DFT results

Compound, Symmetry, Case, Theory, Remark, Base-10 logarithm of the solid solubility of helium at 100 °C in atoms per matrix atom, Base-10 logarithm of the solid solubility of helium at 400 °C in atoms per matrix atom, Base-10 logarithm of the solid solubility of helium at 800 °C in atoms per matrix atom
Mo3Si, Pm-3n, "helium at an interstitial site (He_i), p(He) = 1 bar, compound formation neglected", RPBE on rescaled r2SCAN geometries, not checked against measurements, -82.5, -48.5, -32.7